First-principles data

Task: estimate the r²SCAN result for Nb3GaC2 in P63/mmc.
Answer: density 7.725 g/cm³, mean distance to the nearest neighbour 2.302 Å, lattice constant a 3.122 Å, lattice constant c 18.97 Å and mean distance from the Nb site to its first shell of neighbours 2.210 Å

Q: What does DFT-LDA give for Cs$_6$OTe$_2$ in Fm-3m?
A: The formation energy is -1.20 eV/atom.